According to r²SCAN+rVV10 shifted to the HSE06 gap, rhombohedral Cl<sub>6</sub>K<sub>2</sub>SnSr (R3) has a static index of refraction (electronic only) of 1.74, a high-frequency dielectric constant ε<sub>∞</sub> of 3.02, a refractive index at a wavelength of 589 nm of 1.78, a static electronic birefringence of 0.018, a Δn at 589 nm of 0.018 and an Abbe number (ν<sub>d</sub>) of 23.